Formula; Space group; Theory; Calculated energy band gap [eV]
Cd2YAsO6; R3; GW (G0W0@r²SCAN); 3.60